Simulation summary

Mg2CdZnO4 (space group Cm) | PBE+D3 (remark: doubtful) | hole mass (harmonic mean over directions): 0.712 m_e